Calculated properties

r2SCAN gives neutral tin on the germanium site ($\mathrm{Sn_{Ge}}$) (site 5 of 6) in monoclinic CGe$_6$Sn$_5$ (Cm) (supercell of 36 atoms) a N(E) within ~0.4 eV of E$_F$ of 0.113 states/eV per atom.